HSE06 predicts that tetragonal ordered W0.5Mo0.5O3 (P4mm) has a calculated smallest direct gap of 1.202 eV. PET-OMat-S (machine-learned potential) gives orthorhombic InGaNAs (Pmm2) a lowest zone-centre optic mode frequency (negative when imaginary) of 84.13 cm⁻¹. PBEsol predicts that orthorhombic Re5Ni (Cmmm) (at 7.5 gigapascals) has a DOS near EF (about ±0.2 eV) of 0.762 states/eV per atom. WC predicts that tetragonal ordered MgS0.5Se0.5 (P4/mmm) (uniaxially strained by -0.75% along [110]) has an electron effective mass m* of 0.31 mₑ.